## clean (110) surface of NiAl, surface Al atom (bonded to 6 Ni and 2 Al, and to O of the adsorbate; 0.2 Å above the adsorbate-free surface's top heavy atom) beside intact adsorbed MeOH, coverage 1.08 per nm²
r2SCAN+rVV10 results
min. Al-Ni bond distance: 2.49 Å
largest bond length d(Al–Ni): 2.66 Å
d$_{min}$(Al–Al): 2.87 Å
largest bond length d(Al–Al): 2.88 Å
distance from surface Al to the bonded O atom of the adsorbate: 2.00 Å